Computed values

[DD-PBE0 on HSE06 geometries] monoclinic HfO2 in P21/c, Si on Hf's site next to Ta on Hf's site, charge 0, spin 1/2, about C1 symmetry, nucleus: O with 1 Si at 1.67 Å and 2 Hf at 2.11 to 2.17 Å, 1.67 Å from the atom with the most spin: isotropic ¹⁷O hyperfine coupling a = -50.5 MHz, axial ¹⁷O hyperfine coupling b (A∥ = a + 2b) = -9.30 MHz, quadrupole coupling eQVzz/h of ¹⁷O = -2.98 MHz, net spin on the atom (in its Voronoi cell) = 0.055 electrons
[PBEsol on HSE06 geometries] m-zirconium dioxide, substitutional tin impurity at the zirconium site, charge -1, spin 1/2, about C1 symmetry, nucleus: O with 2 Zr at 2.03 to 2.12 Å and 1 Sn at 2.10 Å, 2.1 Å from the atom with the most spin (remark: this charge is never the stable one): isotropic ¹⁷O hyperfine coupling a = -63.6 MHz, axial ¹⁷O hyperfine coupling b (A∥ = a + 2b) = -8.54 MHz, quadrupole coupling eQVzz/h of ¹⁷O = -2.87 MHz, net spin on the atom (in its Voronoi cell) = 0.063 electrons